Crystal & Space group & Case & Theory & Remark & Arrhenius activation energy at 300 °C of the net-transport (not tracer) diffusivity of Lu (along a) [eV] & Log10 of the net-transport (not tracer) diffusivity of Lu in cm²/s at 100 °C (along a) & Log10 of the net-transport (not tracer) diffusivity of Lu in cm²/s at 300 °C (along a) & Log10 of the net-transport (not tracer) diffusivity of Lu in cm²/s at 400 °C (along a) \\
\hline
lutetium monosilicide (LuSi) & Cmcm, no. 63 & 0.2 at.% excess Lu & PBEsol + transition-state theory with r2SCAN vibrations & the same calculation in r2SCAN missed its lab check on diffusion in compounds; a lower path may exist & 3.61 & -51.5 & -34.5 & -29.8 \\